Calculated properties

According to MACE-MPA-0 (machine-learned potential), BaRuAs in P4/nmm has a B_0 of 29 GPa.

According to r²SCAN, Sn₂GeSe₃ in P3m1 ((11-20)-plane biaxial strain: +1.6%, cell clamped out of plane) (remark: without LO-TO splitting) has a highest phonon wavenumber at q = 0 (without LO–TO splitting) of 184 cm⁻¹.

At the HSE06 level, Mg4Hg2Te5S in P1 shows a mass per unit volume of 5.001 g/cm^3, a mean distance to the closest neighbouring atom of 2.669 angstrom, a unit-cell parameter a of 7.795 angstrom, a lattice constant b of 7.800 angstrom, a c lattice constant of 7.813 angstrom and a mean nearest-neighbour (NN) distance of tellurium for a coordination number of 4 of 2.804 angstrom.

According to WC, Sc₂AlN₃ in I4/mmm ((001)-plane biaxial strain: +2%, cell clamped out of plane) has a calculated electronic band gap of 0.28 eV.

At the optB88-vdW level, Sc2Al3 in P4/m shows a density of states N(E) averaged over approximately E_F ± 0.2 eV of 0.655 states/eV per atom.

At the r²SCAN level, HfZn₃ in I4/mmm shows a mass per unit volume of 9.906 g/cm^3, a mean distance to the closest neighbouring atom of 2.732 angstrom and a mean nearest-neighbour (NN) distance of zinc for a coordination number of 12 of 2.872 angstrom.

According to r²SCAN, BaSrMg₄ in F-43m has a unit-cell parameter a of 9.232 angstrom, a mass per unit volume of 2.720 g/cm^3 and a mean distance to the closest neighbouring atom of 3.450 angstrom.

According to LMBJ, LiTaIrIn in F-43m has an orientationally averaged effective hole mass (harmonic average) of 0.346 m_0.

At the vdW-DF2 level, AlInSbBi in Pmm2 ((010)-plane biaxial strain: -2.4%, cell clamped out of plane) shows a strain energy E_s of 10.73 meV atom⁻¹ and a mean in-plane stress σ_∥ (positive = tensile) of -1.976 GPa.

According to r²SCAN, Ca₂CdTe₃ in P-3m1 has a formation energy per atom of -1.39 eV per atom.

According to r²SCAN, Hf3PbO8 in Immm has a mean atomic volume of 12.9 Å³/atom.

According to LDA, cadmium oxide in R3m (uniaxial [0001] strain of +2%) has a lowest Γ-point phonon frequency excluding acoustic modes (imaginary reported as negative) of 41.92 cm⁻¹.